Formula	Space group	Functional	Remark	Result
Ca2As2O7	P-1	r²SCAN	-	shear modulus G 47 GPa; E-modulus 120 GPa
LiMgCdGaO4	Pc	r²SCAN	-	net magnetic moment μ 0.00 μB per atom
Ba2WO3F4	Cc	r2SCAN+rVV10	-	shear modulus G 32 GPa; E-modulus 84 GPa
Sr3Cr4P4	I4/mmm	r2SCAN+rVV10	-	formation energy -0.80 eV/atom
copper zinc selenide CuZnSe2	R3m	optB86b-vdW	-	net magnetic moment μ 0.00 μB per atom
AlV2O6F·2H2O	C2/m	r2SCAN+rVV10	-	ρ_calc 2.98 g/cm³; formation energy ΔEcp relative to the most competing phases 6 meV per atom; cohesion energy 5.10 eV/atom
Rb4NiPtAs4	C2/m	HSE	-	mean atomic volume 30.4 Å^3/atom
niobium molybdenum boride NbMo4B5	I4_1/a	r²SCAN	-	mean atomic volume 10.5 Å^3/atom
KNaTlGaF6	P4_2/mmc	r²SCAN	-	formation energy -2.85 eV/atom
molybdenum oxide MoO3	Pnma	r2SCAN+U	-	net magnetic moment μ 0.00 μB per atom
yttrium aluminum oxide Y6Al2O	Fm-3m	r²SCAN	-	calculated band-gap energy 0.00 eV
intermetallic Sr32RhSn15	Im-3m	r²SCAN	the magnetic order is undecided	net magnetic moment μ 0.02 μB per atom